Computed values

Crystal & Theory & Remark & Result \\
\hline
a-SiO$_{0.959}$N$_{0.694}$ & r2SCAN with HSE06's shift & a learned potential made the glass & calculated optical band gap E$_g$ from the Tauc plot 5.30 eV; refractive index at a wavelength of 633 nm 1.678 \\
a-Fe$_{83}$B$_{17}$ & DFT-r2SCAN & a learned potential made the glass & mass density (ρ) 7.418 g/cc; average CN 12.3; mean bond length 2.490 Å; energy of formation from the elements 0.0452 eV atom⁻¹ \\
amorphous Hf50Zr42Ge8 oxide & r2SCAN+rVV10 & a learned potential made the glass & mass density (ρ) 7.353 g/cc; tensile modulus 142 GPa; average number of nearest neighbors per cation 6.32; mean bond length 2.099 Å; energy of formation from the elements -3.53 eV atom⁻¹ \\
amorphous Sn76Zn24 oxide & r2SCAN+rVV10 & a learned potential made the glass & mass density (ρ) 6.438 g/cc; tensile modulus 120 GPa; average number of nearest neighbors per cation 5.58; mean bond length 2.058 Å; energy of formation from the elements -1.71 eV atom⁻¹ \\
amorphous Nb47Hf45Al8 oxide & DFT-r2SCAN & a learned potential made the glass & zero-frequency dielectric constant 19.9 \\
a-As$_{27}$Ge$_{22}$Se$_{51}$ & r2SCAN with HSE06's shift & a learned potential made the glass; this method failed a lab check: Tauc gap, between like materials & calculated optical band gap E$_g$ from the Tauc plot 1.46 eV \\
amorphous 84SiO$_2$–16ZnO (mol%) & r2SCAN with HSE06's shift & a learned potential made the glass & calculated optical band gap E$_g$ from the Tauc plot 5.59 eV; refractive index at a wavelength of 633 nm 1.510 \\
amorphous Ta82Zr10Si8 oxide & DFT-r2SCAN & a learned potential made the glass & zero-frequency dielectric constant 16.1 \\
a-Si$_{65}$N$_{25}$H$_{10}$ (mass density 2.596 g cm⁻³) & r2SCAN+rVV10 & a learned potential made the glass & tensile modulus 147 GPa; average CN 3.74; mean bond length 2.065 Å; energy of formation from the elements -0.285 eV atom⁻¹; p 2.8 GPa \\
a-Y$_{0.61}$Hf$_{0.39}$O$_{0.812}$N$_{0.588}$ & r2SCAN with HSE06's shift & a learned potential made the glass & calculated optical band gap E$_g$ from the Tauc plot 3.19 eV; refractive index at a wavelength of 633 nm 2.324 \\
amorphous 73SiO$_2$–27SrO (mol%) & r2SCAN+rVV10 & a learned potential made the glass & mass density (ρ) 3.020 g/cc; tensile modulus 61.6 GPa; average number of nearest neighbors per cation 4.75; mean bond length 2.008 Å; energy of formation from the elements -3.08 eV atom⁻¹ \\
amorphous 78SnO$_2$–22Ga$_2$O$_3$ (mol%) & DFT-r2SCAN & a learned potential made the glass & zero-frequency dielectric constant 13.8 \\